gallium phosphide GaP [F$\bar{4}$3m, No. 216], O dopant on the P sublattice at the Ga-core Lomer dislocation (pure edge), Burgers vector 1/2⟨110⟩, line along ⟨110⟩, glide plane (001), core structure: 5/7 ring, one defect per 15.4 Å of line by r²SCAN (remark: the crystal between the cell's cores is strongly sheared) -> nearest-neighbor distance of O at the dislocation core, charge state +1 1.92 Å, Löwdin Q(O), core site, charge state +1 -0.67 e, distance r from the core center, most stable site, charge state +1 3.7 Å, excess Voronoi volume of its most stable site in the clean dislocation core, for charge state +1 -6.3 %